## amorphous SiO2 with 4.1 Si-CH3 per nm², etch step (*O)3Si(CH3) + HCl(g) → (*O)2SiCl(CH3) + *OH (HCl breaking the Si-O back bond), at the Si that starts bonded to O at 1.61, O at 1.64, O at 1.66 and C at 1.84 Å, whose 1.66 Å bond breaks, 1.45 nm² cell
transition-state theory on HSE06-D3(BJ)//r²SCAN+rVV10 results
remark: r2SCAN+rVV10 missed its lab check on barriers; may include the release of crowding strain; one patch of a glass that a learned potential made; one site of one small amorphous model
log10 of the forward rate per vacant site (s⁻¹) from the gas at a reactant partial pressure of 1 Torr and 25 °C: -16.7
log10 of the forward rate per vacant site (s⁻¹) from the gas at a reactant partial pressure of 1 Torr and 250 °C: -8.6
log10 of the forward rate per vacant site (s⁻¹) from the gas at a reactant partial pressure of 1 Torr and 600 °C: -4.2
log10(k/s⁻¹) for barrier crossing from the adsorbed state at 25 °C: -13.6
log10(k/s⁻¹) for barrier crossing from the adsorbed state at 250 °C: -2.9
log10(k/s⁻¹) for barrier crossing from the adsorbed state at 600 °C: 2.8

## Si(111) whose top-layer Si atoms each carry one H, etch step (*Si)3SiH + HBr(g) → (*Si)2SiHBr + *SiH (HBr breaking the Si-Si back bond), 1.15 nm² cell
transition-state theory on r²SCAN+rVV10 results
remark: this method missed its lab check on barriers
base-10 logarithm of the forward rate per unoccupied site in s⁻¹, from the gas at 1 Torr, 25 °C: -21.0
base-10 logarithm of the forward rate per unoccupied site in s⁻¹, from the gas at 1 Torr, 250 °C: -10.6
base-10 logarithm of the forward rate per unoccupied site in s⁻¹, from the gas at 1 Torr, 600 °C: -5.0
log10(k/s⁻¹) from the adsorbed state at 25 °C: -13.4